Simulation summary

EAM (force field) run on Au4Ag [C2/m], +1% uniaxial strain along [010] finished: energy relative to the unstrained cell = 0.444 meV/atom, uniaxial stress, positive in tension = 0.821 GPa
PET-MAD-S 1.6 (machine-learned potential) run on potassium yttrium tetrafluoride [R-3m], -2.4% uniaxial deformation along [11-20] finished: energy relative to the unstrained cell = 2.424 meV/atom, uniaxial stress, positive in tension = -2.050 GPa
CHGNet 0.3.0 (machine-learned potential) run on C2Si [P3m1], -1.2% biaxial strain in the (0001) plane finished: energy relative to the unstrained cell = 3.213 meV/atom, mean in-plane stress, positive in tension = -5.064 GPa
r²SCAN run on CuMgO2 [P-6m2], biaxially strained by +2% in the (0001) plane, cell otherwise fixed (remark: doubtful: the k-mesh, or the interpolation on it, may be too coarse) finished: energy relative to the unstrained cell = 7.573 meV/atom
MACE-MPA-0 (machine-learned potential) run on nickel disilicide [Fm-3m], -2.4% uniaxial deformation along [001] finished: energy relative to the unstrained cell = 2.841 meV/atom, uniaxial stress, positive in tension = -2.774 GPa
PET-MAD-S 1.6+D3(BJ) (machine-learned potential) run on SrKCO3F [P-6m2], -0.75% uniaxial deformation along [0001] finished: energy relative to the unstrained cell = 0.309 meV/atom, uniaxial stress, positive in tension = -0.849 GPa
PET-OMat-S (machine-learned potential) run on Nb2TaCN2 [Imm2], biaxially strained by +2% in the (010) plane, cell otherwise fixed finished: energy relative to the unstrained cell = 17.66 meV/atom, mean in-plane stress, positive in tension = 11.47 GPa
GFN1-xTB (tight binding) run on AlIn4P5 [R3m], ε_biax = -1% in the (0001) plane finished: energy relative to the unstrained cell = 2.010 meV/atom, mean in-plane stress, positive in tension = -1.277 GPa
Stillinger-Weber (force field) run on Zn8S5Se3 [P3m1], +2% uniaxial deformation along [1-100] finished: energy relative to the unstrained cell = 2.175 meV/atom, uniaxial stress, positive in tension = 1.688 GPa
GGA-PBE run on Ni3FeLi2O8 [R-3m], +3% uniaxial deformation along [0001] (remark: doubtful) finished: energy relative to the unstrained cell = 5.614 meV/atom, uniaxial stress, positive in tension = 6.345 GPa
PET-OMat-S+D3(BJ) (machine-learned potential) run on Cd2PI [R3m], ε_biax = +1.5% in the (0001) plane finished: energy relative to the unstrained cell = 3.981 meV/atom, mean in-plane stress, positive in tension = 1.304 GPa
GGA-PBE run on Cr2TeO6 [P4_2/mnm], biaxially strained by +1.5% in the (001) plane, cell otherwise fixed (remark: not the ground state; doubtful) finished: energy relative to the unstrained cell = 5.592 meV/atom
MACE-MPA-0 (machine-learned potential) run on Bi2MnCa [P4/nmm], ε_biax = +2.4% in the (100) plane finished: energy relative to the unstrained cell = 6.246 meV/atom, mean in-plane stress, positive in tension = 1.422 GPa
revPBE run on wurtzite gallium(III) arsenide, -1.5% uniaxial deformation along [11-20] finished: energy relative to the unstrained cell = 1.876 meV/atom, uniaxial stress, positive in tension = -1.514 GPa
MACE-MPA-0 (machine-learned potential) run on PdPtTe2Se2 [Pm], ε = +2.4% along [010], all other strain components zero finished: energy relative to the unstrained cell = 4.977 meV/atom, uniaxial stress, positive in tension = 2.791 GPa
GGA-PBEsol run on spinel cadmium aluminum oxide, +1.6% uniaxial deformation along [001] finished: energy relative to the unstrained cell = 0.897 meV/atom, uniaxial stress, positive in tension = 1.832 GPa